Crystal; System; Functional; Remark; Et − Ev (+3/+2), a-In2O3 [eV]
oxygen-vacancy–nitrogen complex near the interface of an amorphous HfO2 film on amorphous In2O3; z = 2.0 Å into amorphous HfO2, with z = 0 at interface 1; HSE06; "one site in one model; a metastable level; the defect moves or rebonds away from this site; includes a wider rearrangement of the stack; this method missed its lab check"; 1.75